Simulation summary

At the vdW-DF-cx level, an isolated sheet of ZrSeTe (in-plane ε$_{xx}$ = ε$_{yy}$ = -1.5%) shows a DOS within ~0.2 eV of E$_{F}$ of 0.280 states/eV per atom, a ΔE vs. the undeformed cell of 4.461 meV atom⁻¹ and an average in-plane stress (tensile positive) of -1.015 N/m. At the PBEsol level, Zr$_{2}$MoN$_{3}$ in Immm, no. 71 (under 12 GPa pressure) shows a DOS within ~0.2 eV of E$_{F}$ of 0.401 states/eV per atom. At the PBE level, TiPdSi$_{2}$ in Pmn2$_{1}$, no. 31 (ε = +1% along [001], all other strain components zero) shows a DOS within ~0.2 eV of E$_{F}$ of 0.416 states/eV per atom. According to PBE, CrNiTi$_{2}$O$_{6}$ in R3, no. 146 (remark: not the ground state) has a DOS within ~0.2 eV of E$_{F}$ of 0.520 states/eV per atom, an electron spin polarization in an energy window around E$_{F}$ of -72.25 % and a maximum spin magnetic moment on a single atom of 2.656 μB. According to MS2, B2 ScPt (remark: doubtful) has a DOS within ~0.2 eV of E$_{F}$ of 0.492 states/eV per atom and an average Fermi velocity of 8.771 10⁵ m/s. According to r2SCAN, Ag5CuSn2 in Pm (-0.5% uniaxial strain along [100]) has a DOS within ~0.2 eV of E$_{F}$ of 0.242 states/eV per atom. According to PBEsol, FeRu in P4/mmm, no. 123 (ε = +1% along [100], all other strain components zero) (remark: doubtful) has a DOS within ~0.2 eV of E$_{F}$ of 1.362 states/eV per atom, an average Fermi velocity of 4.394 10⁵ m/s, a ΔE vs. the undeformed cell of 2.079 meV atom⁻¹ and a σ$_{uniaxial}$ (tensile > 0) of 5.934 GPa. At the r2SCAN level, Sr in Im-3m (+1.6% biaxial strain in the (001) plane) shows a DOS within ~0.2 eV of E$_{F}$ of 1.223 states/eV per atom.